DFT results

With r2SCAN meta-GGA, we obtain for Rh8Pt3 (C2/m) a states at the Fermi level of 1.37 per eV per atom.